Computed values

Crystal & Space group & expt. & Method & ρ$_{calc}$ [g/cc] & Mean distance to the closest neighbouring atom [angstrom] & Lattice parameter a [angstrom] & Mean distance between the indium site and the 8 closest atoms [angstrom] \\
\hline
CsCl-type InRh & Pm-3m & a = 3.2 Å (CsCl type (B2)) & PBE & 10.65 & 2.804 & 3.238 & 2.804 \\